Simulation summary

reaction Ru(dmpd)* → Ru(CH3C(CH)CHC(CH2)CH3)* + H* on Ru(0001), dmpd: 2,4-dimethylpentadienyl by harmonic transition-state theory on RPBE//rev-vdW-DF2 -> decadic logarithm of the forward rate coefficient in s⁻¹ at 200 °C 7.2, decadic logarithm of the forward rate coefficient in s⁻¹ at 300 °C 8.3, decadic logarithm of the forward rate coefficient in s⁻¹ at 400 °C 9.0, 300 °C reverse rate constant per site at unit coverages, log10(k/s⁻¹) 5.6
reaction Rh(EtCp)* + H* → Rh* + EtCpH* on Rh(111), EtCpH: 1-ethylcyclopentadiene by harmonic transition-state theory on r2SCAN+rVV10//rev-vdW-DF2 (remark: the same calculation in rev-vdW-DF2 missed its lab check on barriers; the saddle is only one stage's, and another may be higher; DFT didn't follow the whole path; the slab's lower magnetic state isn't used) -> log10 of the forward rate constant in s⁻¹ at 200 °C, per site at unit coverages -1.4, log10 of the forward rate constant in s⁻¹ at 300 °C, per site at unit coverages 1.1, log10 of the forward rate constant in s⁻¹ at 400 °C, per site at unit coverages 2.9, 300 °C reverse rate constant per site at unit coverages, log10(k/s⁻¹) 9.7
Al(CH3)2ClF* dissociation to Al(CH3)2F* + Cl* on the (110) face of the γ phase of TiAl, Al-terminated by harmonic transition-state theory on RPBE//rev-vdW-DF2 -> decadic logarithm of the forward rate coefficient in s⁻¹ at 200 °C 5.6, decadic logarithm of the forward rate coefficient in s⁻¹ at 300 °C 6.8, decadic logarithm of the forward rate coefficient in s⁻¹ at 400 °C 7.6, 300 °C reverse rate constant per site at unit coverages, log10(k/s⁻¹) 11.1
elementary step SiFI* + * → SiF* + I* on NbSi2(10-12) with Si termination by harmonic transition-state theory on rev-vdW-DF2 (remark: this method missed its lab check on barriers) -> decadic logarithm of the forward rate coefficient in s⁻¹ at 200 °C 11.7, decadic logarithm of the forward rate coefficient in s⁻¹ at 300 °C 11.8, decadic logarithm of the forward rate coefficient in s⁻¹ at 400 °C 11.9, 300 °C reverse rate constant per site at unit coverages, log10(k/s⁻¹) 3.8
BH2* dissociation to BH* + H* at the (111) surface of molybdenum by harmonic transition-state theory on rev-vdW-DF2 (remark: this method missed its lab check on barriers) -> decadic logarithm of the forward rate coefficient in s⁻¹ at 200 °C 8.8, decadic logarithm of the forward rate coefficient in s⁻¹ at 300 °C 9.6, decadic logarithm of the forward rate coefficient in s⁻¹ at 400 °C 10.2, 300 °C reverse rate constant per site at unit coverages, log10(k/s⁻¹) 9.0
CHCCHCCH* → CHCCHCC* + H* on Al/Co-terminated CoAl(110) by harmonic transition-state theory on optB88-vdW//rev-vdW-DF2 (remark: the same calculation in rev-vdW-DF2 missed its lab check on barriers) -> decadic logarithm of the forward rate coefficient in s⁻¹ at 200 °C 5.2, decadic logarithm of the forward rate coefficient in s⁻¹ at 300 °C 6.6, decadic logarithm of the forward rate coefficient in s⁻¹ at 400 °C 7.6, 300 °C reverse rate constant per site at unit coverages, log10(k/s⁻¹) 5.2
the reaction AlCpCl2* → AlCpCl* + Cl* on Al-terminated Al3Ti(110) by harmonic transition-state theory on r2SCAN+rVV10//rev-vdW-DF2 (remark: the same calculation in rev-vdW-DF2 missed its lab check on barriers) -> decadic logarithm of the forward rate coefficient in s⁻¹ at 200 °C 10.8, decadic logarithm of the forward rate coefficient in s⁻¹ at 300 °C 11.2, decadic logarithm of the forward rate coefficient in s⁻¹ at 400 °C 11.4, 300 °C reverse rate constant per site at unit coverages, log10(k/s⁻¹) 12.3, log10 of the reactive uptake coefficient per gas-surface collision at T = 300 °C 0.0
elementary step CH3CH* → CH3C* + H* on the Si-terminated (011) surface of IrSi (axes b < a < c) by harmonic transition-state theory on optB88-vdW//rev-vdW-DF2 (remark: the same calculation in rev-vdW-DF2 missed its lab check on barriers) -> decadic logarithm of the forward rate coefficient in s⁻¹ at 200 °C 1.5, decadic logarithm of the forward rate coefficient in s⁻¹ at 300 °C 3.5, decadic logarithm of the forward rate coefficient in s⁻¹ at 400 °C 5.0, 300 °C reverse rate constant per site at unit coverages, log10(k/s⁻¹) 6.3
splitting of adsorbed Ta(NH)F2 into adsorbed Ta(NH)F and one fluorine adatom on the nitrogen-terminated (10-11) plane of epsilon-phase TaN by harmonic transition-state theory on r2SCAN+rVV10//rev-vdW-DF2 (remark: the same calculation in rev-vdW-DF2 missed its lab check on barriers; an earlier saddle may be higher) -> decadic logarithm of the forward rate coefficient in s⁻¹ at 200 °C 4.8, decadic logarithm of the forward rate coefficient in s⁻¹ at 300 °C 6.2, decadic logarithm of the forward rate coefficient in s⁻¹ at 400 °C 7.2, 300 °C reverse rate constant per site at unit coverages, log10(k/s⁻¹) 4.2
cleavage of bromine from surface-bound SiBrN(CH3)2, with SiN(CH3)2 and Br both staying adsorbed, on tetragonal WSi2(112) terminated by silicon by harmonic transition-state theory on optB88-vdW//rev-vdW-DF2 (remark: the same calculation in rev-vdW-DF2 missed its lab check on barriers) -> decadic logarithm of the forward rate coefficient in s⁻¹ at 200 °C 9.6, decadic logarithm of the forward rate coefficient in s⁻¹ at 300 °C 10.1, decadic logarithm of the forward rate coefficient in s⁻¹ at 400 °C 10.5, 300 °C reverse rate constant per site at unit coverages, log10(k/s⁻¹) 8.0
scission of surface-bound Al(CH3)3Cl into surface-bound Al(CH3)2Cl and CH3 on Cu(111) by harmonic transition-state theory on optB88-vdW//rev-vdW-DF2 (remark: the same calculation in rev-vdW-DF2 missed its lab check on barriers) -> decadic logarithm of the forward rate coefficient in s⁻¹ at 200 °C 8.5, decadic logarithm of the forward rate coefficient in s⁻¹ at 300 °C 9.1, decadic logarithm of the forward rate coefficient in s⁻¹ at 400 °C 9.6, 300 °C reverse rate constant per site at unit coverages, log10(k/s⁻¹) 8.0
the reaction CCHCHCHC* → CCHCHCC* + H* on Al/Rh-terminated RhAl(110) by harmonic transition-state theory on optB88-vdW//rev-vdW-DF2 (remark: the same calculation in rev-vdW-DF2 missed its lab check on barriers) -> decadic logarithm of the forward rate coefficient in s⁻¹ at 200 °C -4.7, decadic logarithm of the forward rate coefficient in s⁻¹ at 300 °C -1.6, decadic logarithm of the forward rate coefficient in s⁻¹ at 400 °C 0.5, 300 °C reverse rate constant per site at unit coverages, log10(k/s⁻¹) 1.6